Calculated properties

Compound; Symmetry; Case; Functional; Remark; Magnetization M [μB/atom]; experiment
FeRu; Fd-3m; -; r2SCAN meta-GGA; not the ground state; 1.18; -
hexagonal Gd2O3; P-3m1; -3% uniaxial strain along [1-100]; r2SCAN meta-GGA; -; 2.80; -
chromium(IV) oxide (CrO2); P4_2nm; -; DFT (PBE); not the ground state; 0.00; CrO2 (P42/mnm): saturation moment per atom 0.677 μB (0 K)
PrPd2Sb2; I4/mmm; -; PBE+U; -; 0.47; -
V3AgO6; P2; -; r2SCAN meta-GGA; -; 0.40; -
KTiPBr; R3m; -; DFT (PBE); -; 0.25; -
LiCuO2; R-3m; -; LDA (VWN); not the ground state; 0.00; -
Fe6Co5Ni; Cmmm; under biaxial strain of +1% in the (100) plane; DFT (PBE); -; 2.17; -
Mn2CoSb2O8; P2_1/c; -; PBE+U; -; 0.00; -
Cr13CoP6; P3m1; -; DFT (PBE); -; 0.00; -
Mg2CuZnO4; P4/mmm; on the lattice of Mg2CdZnO4; r2SCAN meta-GGA; doubtful; 0.12; -
Li4TaCo3O8; R-3m; -; LAK; -; 0.62; -
HfVN2; P4/mmm; -; WC; doubtful; 0.23; -
Fe2Ni3; R-3m; -; r2SCAN+rVV10; -; 1.51; Fe0.4Ni0.6 (alloy, Fm-3m): saturation moment per atom 1.45 μB
Mn2AlP2; Cmmm; -; r2SCAN meta-GGA; -; 1.11; -
TiNi3; Pm-3m; on the lattice of TiPt3; r2SCAN meta-GGA; -; 0.00; -